DFT results

Compound, Space group, Theory, Density of states at the Fermi energy [per eV per atom]
SmNi₄Si, "Cmmm, no. 65", r²SCAN, 0.62